Within r2SCAN, MgAg5Au4 (P-1) is found to have a net spin moment of 0.00 μB per atom.
Within Boltzmann equation in PET-MAD, on a structure that the potential relaxed and DFT didn't, BiIrSe (P213) (temperature: 300) is found to have an off-diagonal share of the lattice thermal conductivity at 300 K in an MLIP-based BTE calculation of 0.42 %, a four-phonon scattering fraction for heat-carrying phonons at 300 K (BTE, MLIP) of 2.4 %, a MFP below which phonons contribute 50% of κ_lat at 300 K (ML potential, BTE) of 129.3 nm, a κ_L along a at 300 K (MLIP, BTE) of 14.22 W m-1 K-1, a phononic thermal conductivity κ_ph parallel to the crystallographic b axis at 300 K from the BTE with a machine learning potential (MLP) of 14.22 W m-1 K-1 and a κ_L along c at 300 K (MLIP-BTE) of 14.22 W m-1 K-1.
HfSi2 (P6222) was studied in anisotropic Eliashberg theory in r2SCAN, where its anisotropic Eliashberg T_c (r2SCAN) equals 0.9 K.
La2Cu15Al2 (R-3m) was studied in isotropic Eliashberg theory in r2SCAN, where its superconducting transition temperature from isotropic Eliashberg theory equals 0.7 K.